{"compound": "GaPbIO6", "space_group": "P312, no. 149", "method": "LDA", "mean electronic relative permittivity": 4.556, "long-wavelength refractive index (mean over directions)": 2.135}
{"compound": "KLiCdO2", "space_group": "P3m1, no. 156", "method": "r2SCAN+D3(BJ)", "mean electronic relative permittivity": 3.647, "long-wavelength refractive index (mean over directions)": 1.910}
{"compound": "RbK3Cu4O4", "space_group": "Imm2", "method": "PBEsol", "remark": "doubtful", "mean electronic relative permittivity": 3.901, "long-wavelength refractive index (mean over directions)": 1.975}
{"compound": "LaTeF", "space_group": "P63/mmc, no. 194", "method": "PBEsol", "remark": "doubtful", "mean electronic relative permittivity": 8.364, "mean lattice thermal conductivity at 300 K [W/(m K)]": 5.066, "lattice thermal conductivity across the c axis at 300 K [W/(m K)]": 4.592, "lattice thermal conductivity along the c axis at 300 K [W/(m K)]": 6.016, "mean lattice thermal conductivity at 300 K with a single isotope of each element [W/(m K)]": 5.192, "long-wavelength refractive index (mean over directions)": 2.892}